First-principles data

* francium rhenium oxide Fr₅ReO₆ (space group C2/m, no. 12): DFT (r2SCAN) electron mass 8° off the c-axis 0.41 m0, electron effective mass perpendicular to that direction 0.43 m0
* LiCoPdO4 (space group Imma): r²SCAN+U electron effective mass m_e* along the c direction 0.76 m0, electron effective mass along the a axis 0.87 m0, effective electron mass in the b direction 0.88 m0
* thallium calcium chloride Tl₃Ca₂Cl₇ (space group Cmmm, no. 65): r²SCAN+rVV10 electron effective mass along the a axis 0.66 m0, electron effective mass m_e* along the c direction 0.67 m0, effective electron mass in the b direction 1.2 m0
* Ba3SiN3H (space group Cmce): DFT (r2SCAN) effective electron mass in the b direction 1.0 m0, electron effective mass along the a axis 2.2 m0, electron effective mass m_e* along the c direction 3.8 m0
* NaAu₂PSe₄ (space group I222, no. 23): r²SCAN+rVV10 electron effective mass m_e* along the c direction 0.60 m0, effective electron mass in the b direction 0.74 m0, electron effective mass along the a axis 2.2 m0
* DyMoO₄Cl (space group C2/m, no. 12): DFT (r2SCAN) effective mass m_n* for electrons 26° away from the a axis 1.2 m0, effective electron mass in the b direction 1.4 m0, conduction-band effective mass at 26° from the normal to the (001) plane 2.1 m0
* Ag₃Cu₃P₂S₈ (space group P1, no. 1): DFT (r2SCAN) electron mass 14° off the c-axis 0.25 m0, m_e* at 36° from the (100) plane normal 0.27 m0, m_e* at 34° from b 0.29 m0
* Rb₂TbGaSi₄O₁₂ (space group C2/c, no. 15): DFT (r2SCAN) electron mass 15° off the c-axis 0.50 m0, effective electron mass in the b direction 0.55 m0, m_e* at 15° from the (100) plane normal 0.57 m0
* Lu2O2(CO3) (space group Fmm2): DFT (r2SCAN) electron effective mass m_e* along the c direction 1.0 m0, effective electron mass in the b direction 1.1 m0, electron effective mass along the a axis 1.6 m0
* Ca5Sb2P (space group Pnma): r²SCAN+rVV10 effective electron mass in the b direction 0.65 m0, electron effective mass m_e* along the c direction 1.4 m0, electron effective mass along the a axis 1.5 m0
* trigonal Fe₃B₇O₁₃Cl boracite: r²SCAN+U effective mass of electrons in the (001) plane 14 m0
* Tl2PdBrCl3 (space group Amm2): r²SCAN+rVV10 electron effective mass m_e* along the c direction 0.59 m0, effective electron mass in the b direction 0.66 m0, electron effective mass along the a axis 3.6 m0
* lithium barium gallium sulfide LiBa₂GaS₄ (space group P2₁/m, no. 11): r²SCAN+rVV10 electron effective mass m_e* along the c direction 0.35 m0, electron effective mass perpendicular to the bc plane 0.49 m0, effective electron mass in the b direction 0.79 m0
* strontium scandium selenide SrSc₂Se₄ (space group P2/m, no. 10): r²SCAN+rVV10 effective electron mass in the b direction 0.34 m0, [101]-direction electron mass 0.41 m0, electron effective mass along an axis tilted 5 degrees from [101̄] 3.9 m0
* sodium nickel indium oxide Na₃NiIn₂O₆ (space group C2/m, no. 12): r²SCAN+U effective mass m_n* for electrons 2° away from the a axis 4.3 m0, effective electron mass in the b direction 11 m0, conduction-band effective mass at 2° from the normal to the (001) plane 18 m0
* CaAl₂(NH₂)₈ (space group Pc, no. 7): r²SCAN+rVV10 electron effective mass along an axis tilted 4 degrees from [101] 0.47 m0, effective mass m_n* for electrons 31° away from the a axis 0.48 m0, effective electron mass in the b direction 0.51 m0
* thallium thulium telluride TlTmTe₂ (space group R3̄m, no. 166): r²SCAN+rVV10 effective mass of electrons in the (001) plane 0.36 m0, electron effective mass m_e* along the c direction 2.9 m0
* zinc palladium fluoride ZnPdF₄ (space group C2/c, no. 15): DFT (r2SCAN) electron mass 3° off the c-axis 3.9 m0, m_e* at 3° from the (100) plane normal 7.1 m0
* C6H9N3O2 (space group P21): r²SCAN+rVV10 electron effective mass along an axis tilted 13 degrees from [101̄] 3.0 m0, effective electron mass in the b direction 4.1 m0, electron effective mass along an axis tilted 20 degrees from [101] 6.5 m0
* ZnCoSi2O6 (space group C2/c): r²SCAN+U electron effective mass m_e* along the c direction 21 m0
* (H3O)4(SO4)2·9H2O (space group Cm): r²SCAN+rVV10 electron effective mass along an axis tilted 11 degrees from [101̄] 0.54 m0, electron effective mass along an axis tilted 14 degrees from [101] 0.55 m0, effective electron mass in the b direction 0.57 m0
* chromium niobium molybdenum oxide CrNbMoO₆ (space group C2/c, no. 15): r²SCAN+U conduction-band effective mass at 15° from the normal to the (001) plane 1.3 m0, effective electron mass in the b direction 4.1 m0, effective mass m_n* for electrons 15° away from the a axis 5.7 m0
* cesium thallium cobalt chloride CsTlCo₂Cl₈ (space group P1̄, no. 2): r²SCAN+U+rVV10 electron effective mass along an axis tilted 23 degrees from [111̄] 43 m0
* rubidium uranium tin telluride Rb₂U₂SnTe₆ (space group C2/m, no. 12): r²SCAN+rVV10 electron effective mass along the a axis 1.1 m0